DFT results

| crystal | case | method | remark | Ge p level centre in the valence band, measured from the valence-band maximum [eV] | bottom of the Ge p level in the valence band (above the valence band edge) [eV] | germanium p band top in the valence band above the valence band edge [eV] | occupation of the Ge p-like state in the valence band [%] | share on Ge of the Ge p level in the valence band [%] |
|---|---|---|---|---|---|---|---|---|
| Ge-doped AlAs (F-43m, 6.8×10²⁰ cm⁻³, 3.12% of As sites substituted) | non-SOC calculation, ordered array of neutral impurities, host at its undoped r2SCAN lattice constants | TASK on r²SCAN geometries | not checked against measurements | -0.35 | -0.54 | -0.15 | 98 | 29 |